DFT results

CaScCu₂Ge₂(112̄0) surface [P3̄m1], thickness t = 6.3 Å by r²SCAN => E_vac − EF 4.13 eV